First-principles data

| compound | symmetry | theory | intensity reflection coefficient at 450 nm [%] | intensity reflection coefficient at 550 nm [%] | intensity reflection coefficient at 633 nm [%] | intensity reflection coefficient at 650 nm [%] |
|---|---|---|---|---|---|---|
| Bi5Rh2O12 | #12 | DFT (r2SCAN) | 22 | 19 | 15 | 15 |
| MgTiRh2 | #123 | DFT (r2SCAN) | 46 | 47 | 51 | 52 |